DFT results

Compound	Symmetry	Functional	Remark	Result
YFeCo3B	P6/mmm	r2SCAN	-	electrons per atom (filled shells, Y 4d) 2.3; band centre from the Fermi level (filled shells, Y 4d) -2.79 eV; electrons per atom (filled shells, Fe 3d) 6.6; band centre from the Fermi level (filled shells, Fe 3d) -3.20 eV; electrons per atom (filled shells, Co 3d) 7.8; band centre from the Fermi level (filled shells, Co 3d) -2.50 eV
CoRh4Ir4	No. 139	r2SCAN	-	states at Fermi level with spin-orbit coupling 1.04 per eV per atom; cohesive energy with spin-orbit coupling 5.71 eV/atom
CaPd4	No. 87	r2SCAN	-	width of hyperbolic range 0.00 eV; mean interband ε2 from 800 to 2500 nm 39
PdCuSn4	No. 140	r2SCAN	-	permittivity at 633 nm (ε1) -18; permittivity at 633 nm (ε2) 28
CaFeNiAs2	No. 119	r2SCAN	metallic, and in good metals electrons carry most of the heat	bulk over shear modulus 2.31; longitudinal sound speed 4.22 km/s; transverse sound speed 2.21 km/s; mean sound speed 2.47 km/s; Debye temperature 284 K; minimum lattice thermal conductivity 0.72 W/(m K)
Co(PF6)2	No. 2	r2SCAN+U+rVV10	-	elastic constant (C24) 0.3 GPa; elastic constant (C25) 1.9 GPa; elastic constant (C26) 2.0 GPa; elastic constant (C34) -0.4 GPa; elastic constant (C35) -3.4 GPa; elastic constant (C36) 3.6 GPa
PbCd2Ni6Te3O18	No. 176	r2SCAN+U	-	electron density of states mass 0.67 m_e; effective density of conduction states at 300 K 1.4e+19 per cm³; distance to the next conduction band of its spin 0.75 eV; hole mass 11 m_e; hole density of states mass 14 m_e; effective density of valence states at 300 K 1.4e+21 per cm³
SrGe2B2O8	No. 62	r2SCAN	-	elastic constant (C44) 53.0 GPa; elastic constant (C55) 65.9 GPa; elastic constant (C66) 45.0 GPa
C6H6BrN5	No. 4	r2SCAN+rVV10	-	mean electron effective mass 7.60 electron masses
V2GeN	No. 166	r2SCAN	-	net magnetic moment 0.00 μB per atom
Ag2CuInSe4	I-42m	r2SCAN	-	states at the Fermi level 0.50 per eV per atom
KGaCl3	P21/c	r2SCAN+rVV10	-	quadrupole coupling size (Ga) 39.4 MHz; highest NQR line (Ga) 19.9 MHz